## gas-phase ion-pair formation e⁻ + CoCl2(tmeda) → CoCl2⁻ + tmeda⁺ + e⁻, tmeda: tetramethylethylenediamine
r²SCAN-D4//ωB97X-D3(BJ) results
remark: not checked against measurements
thermochemical threshold energy at 0 K: 6.31 eV

## gas-phase dissociative ionization e⁻ + Ga(MeCp)Me → GaMe + MeCp⁺ + 2 e⁻
r²SCAN-D4//ωB97X-D3(BJ) results
remark: not checked against measurements; a ground state's spin is unsure
thermochemical threshold energy at 0 K: 9.11 eV

## gas-phase ion-pair formation e⁻ + ZnMe(SH) → ZnMe⁺ + SH⁻ + e⁻
r²SCAN-D4//ωB97X-D3(BJ) results
remark: not checked against measurements
thermochemical threshold energy at 0 K: 8.88 eV

## gas-phase ion-pair dissociation e⁻ + TiF(NH2) → Ti(NH2)⁺ + F⁻ + e⁻
ωB97M-V//ωB97X-D3(BJ) results
remark: not checked against measurements
thermochemical threshold energy at 0 K: 9.29 eV

## reaction MgCl(NCO)(g) + e⁻ → Mg(NCO)⁻(g) + Cl(g)
CCSD(T)//ωB97X-D3(BJ) results
remark: not checked against measurements
thermochemical threshold energy at 0 K: 3.07 eV

## gas-phase dissociative ionization e⁻ + BMe2(OEt) → BMe(OEt)⁺ + CH3 + 2 e⁻
ωB97M-V//ωB97X-D3(BJ) results
remark: not checked against measurements
thermochemical threshold energy at 0 K: 9.86 eV

## the gas-phase dissociative ionization e⁻ + SiH2(AsH3) → SiH(AsH3) + H⁺ + 2 e⁻
PBE0-D3(BJ)//ωB97X-D3(BJ) results
remark: not checked against measurements
thermochemical threshold energy at 0 K: 16.70 eV

## gas-phase ion-pair formation e⁻ + Htriaz → CH3CHNNNHCH(CH3)2⁺ + CH3⁻ + e⁻, parent molecule: 1,3-diisopropyltriazene
ωB97M-V//ωB97X-D3(BJ) results
remark: not checked against measurements
thermochemical threshold energy at 0 K: 9.11 eV

## reaction BOCl2(g) + e⁻ → BCl2⁻(g) + O(g)
CCSD(T)//ωB97X-D3(BJ) results
remark: not checked against measurements
thermochemical threshold energy at 0 K: 4.30 eV

## ReO3 + H⁻ channel of DEA to gaseous ReO3H
PBE0-D3(BJ)//ωB97X-D3(BJ) results
remark: not checked against measurements
thermochemical threshold energy at 0 K: 2.80 eV

## SnBr2 + O⁻ channel of DEA to gaseous SnOBr2
PBE0-D3(BJ)//ωB97X-D3(BJ) results
remark: not checked against measurements
thermochemical threshold energy at 0 K: 0.91 eV

## gas-phase dissociative electron attachment e⁻ + Sc(OMe)2 → Sc(OMe) + OCH3⁻
B2GP-PLYP-D3(BJ)//ωB97X-D3(BJ) results
remark: not checked against measurements; spin-contaminated
thermochemical threshold energy at 0 K: 3.21 eV